Calculations on an In atom (bonded to 4 O; 3.49 Å from the defect) at interstitial H (charge -1; as H on metal; nearest metals Zn at 1.7 Å, Zn at 1.7 Å, Zn at 2.1 Å, In at 3.4 Å and Zn at 3.5 Å) in In-Zn-O in the amorphous phase (In:Zn at. ratio 1:1) with DFT (r2SCAN) (remark: such values missed their lab check, which had only other elements; a learned potential made the glass; usually not the lowest form at this charge; includes a lasting rearrangement of the glass) yield a C_Q (e²qQ/h) of ¹¹⁵In of 401 MHz and an EFG asymmetry parameter η of 0.07. With ωB97X-D3(BJ), we obtain for the transition state of the gas-phase ligand exchange Pt(acac)2 + SiH(CH3)3 → PtH(acac) + Si(CH3)3(OC(CH3)(CHC(CH3)(O))) (singlet path, step 1 of 2; acac: acetylacetonate) a distance between the Si and O atoms that become bonded in the reaction of 3.13 Å and a Si–O Mayer BO (bond made in the reaction) of 0.02. Calculations on the reaction O-V(NMe2)3* + H2O → O-V(NMe2)2(OH)* + HNMe2 (co-reactant's ligand exchange; following O-H* + V(NMe2)4 → O-V(NMe2)3* + HNMe2; the grafted V is bonded to one O of the surface) on α-cristobalite SiO2(101) with 4.9 Q3 silanols (single Si-OH) per nm² (periodic surface cell, 1.63 nm²) with ωB97M-V//r²SCAN+rVV10 with a CCSD(T) cluster correction (remark: not checked against measurements; the reference surface isn't in its lowest form; the reference surface relaxed to a lower form) yield an adsorption energy before reaction, E(adsorbed) − E(separated) of -0.54 eV, a ΔE_rxn from the separated reactants to the separated products of -0.05 eV, a reaction energy from separated reactants to adsorbed products, before desorption of -0.85 eV and a desorption energy of the gaseous product of 0.80 eV. With DFT (r2SCAN), we obtain for interstitial H diffusion in cubic nickel disilicide (NiSi2) (No. 225) (highest saddle point along the three-dimensional migration path, H adjacent to 2 Si and 2 Ni) a d_min(H-Si) of 1.63 Å, a d_min(H-Ni) of 1.86 Å, a shortest distance from H to any Si site of the undistorted host lattice of 1.35 Å and a H jump distance of 0.69 Å.